With r2SCAN meta-GGA, we obtain for LaRhPdAu (Pmmm) an electric field gradient (EFG) V_zz at lanthanum nuclei of 6.51 ×10²¹ V/m², a η_Q(La) of 0.63, a magnitude of the La quadrupole coupling constant of 32.4 MHz, a highest ν_NQR(La) of 6.66 MHz, an electric field gradient (EFG) V_zz at rhodium nuclei of -9.66 ×10²¹ V/m² and a η_Q(Rh) of 0.19.
With r2SCAN meta-GGA, we obtain for ScAg2Au8 (C2/m, No. 12) an electric field gradient (EFG) V_zz at scandium nuclei of 0.48 ×10²¹ V/m², a η_Q(Sc) of 0.55, a magnitude of the Sc quadrupole coupling constant of 2.54 MHz, a highest ν_NQR(Sc) of 0.528 MHz, an electric field gradient (EFG) V_zz at silver nuclei of -1.31 ×10²¹ V/m² and a η_Q(Ag) of 0.29.
Calculations on Ag3Mg2SbO6 (P3112) with r2SCAN meta-GGA yield an electric field gradient (EFG) V_zz at antimony nuclei of 4.87 ×10²¹ V/m², a η_Q(Sb) of 0.01, a magnitude of the Sb quadrupole coupling constant of 63.9 MHz and a highest ν_NQR(Sb) of 19.2 MHz.
With r2SCAN meta-GGA, we obtain for Ti2FeGa2 (I4_1/amd, No. 141) an electric field gradient (EFG) V_zz at titanium nuclei of 5.71 ×10²¹ V/m², a η_Q(Ti) of 0.36, a magnitude of the Ti quadrupole coupling constant of 34.1 MHz, a highest ν_NQR(Ti) of 7.22 MHz, an electric field gradient (EFG) V_zz at iron nuclei of 1.66 ×10²¹ V/m² and a η_Q(Fe) of 0.00.
With r2SCAN meta-GGA, we obtain for MgZr4SnC2 (P-6m2, No. 187) an electric field gradient (EFG) V_zz at magnesium nuclei of -2.36 ×10²¹ V/m², a η_Q(Mg) of 0.00, a magnitude of the Mg quadrupole coupling constant of 11.3 MHz, a highest ν_NQR(Mg) of 3.40 MHz, an electric field gradient (EFG) V_zz at tin nuclei of -32.5 ×10²¹ V/m² and a η_Q(Sn) of 0.00.
With r2SCAN meta-GGA, we obtain for V6CoIr (Pm-3) an electric field gradient (EFG) V_zz at vanadium nuclei of 2.27 ×10²¹ V/m², a η_Q(V) of 0.93, a magnitude of the V quadrupole coupling constant of 2.86 MHz, a highest ν_NQR(V) of 0.555 MHz, an electric field gradient (EFG) V_zz at cobalt nuclei of -0.09 ×10²¹ V/m² and a η_Q(Co) of 0.80.
Calculations on pyrochlore gadolinium stannate with r2SCAN meta-GGA yield an electric field gradient (EFG) V_zz at gadolinium nuclei of -18.4 ×10²¹ V/m², a η_Q(Gd) of 0.00, a magnitude of the Gd quadrupole coupling constant of 566 MHz, a highest ν_NQR(Gd) of 283 MHz, an electric field gradient (EFG) V_zz at tin nuclei of 8.43 ×10²¹ V/m² and a η_Q(Sn) of 0.00.
Calculations on Na3MoF6 (P21/c) with r2SCAN+U yield an electric field gradient (EFG) V_zz at molybdenum nuclei of -1.25 ×10²¹ V/m², a η_Q(Mo) of 0.77, a magnitude of the Mo quadrupole coupling constant of 0.666 MHz and a highest ν_NQR(Mo) of 0.183 MHz.